formula; space group; method; remark; computed direct band gap [eV]
N8Pm3Sm5; No. 166; r2SCAN; 4f levels left out; 0.17